First-principles data

GGA-PBE gives Hg$_{Li}$ in NaLiNb$_2$O$_6$ [R3, no. 146] (1 in 4) a lattice constant a of 5.511 Å, a lattice constant c of 14.04 Å, a mean distance from the doped site to its 6 nearest neighbours of 2.635 Å and a change in volume per atom of 4.242 %.
PBE+D3(BJ) gives As substituting for S (site 1 of 2) in Hf3S4Se2 [P-3m1] (25% As) a lattice constant a of 3.598 Å, a lattice constant c of 17.92 Å, a mean distance from the doped site to its 3 nearest neighbours of 2.792 Å and a change in volume per atom of -0.439 %.
PBE+D3(BJ) gives InGaSSe [R3m] a lattice constant a of 3.819 Å, a lattice constant c of 23.95 Å, a density of 4.867 g/cm³, a mean distance to the nearest neighbour of 2.507 Å and a mean spacing of the layers of 7.984 Å.
GGA-PBE predicts that InGa$_2$AlO$_6$ [R3, no. 146] has a lattice constant a of 5.123 Å and a lattice constant c of 13.80 Å.
GGA-PBEsol gives In$_2$AsSb [R3m, no. 160] a lattice constant a of 4.463 Å and a lattice constant c of 43.70 Å.
r²SCAN gives Al substituting for Sn in Cu2ZnSnS4 [I-42m] (1 in 4) a lattice constant a of 5.359 Å, a lattice constant c of 10.84 Å, a mean distance from the doped site to its 4 nearest neighbours of 2.276 Å and a change in volume per atom of -1.805 %.
GGA-PBE gives half-Heusler TiNiSn [F$\bar{4}$3m, no. 216] a lattice constant a of 5.949 Å. Experiment gives it a = 5.927 Å (MgAgAs type (half-Heusler)).
GGA-PBEsol gives Al$_{Si}$ (site 2 of 3) in Ge$_3$Si$_3$N$_8$ [Pm, no. 6] (1 in 6) a lattice constant a of 7.858 Å, a lattice constant b of 3.007 Å, a lattice constant c of 7.924 Å, a mean distance from the doped site to its 4 nearest neighbours of 1.829 Å and a change in volume per atom of 1.715 %.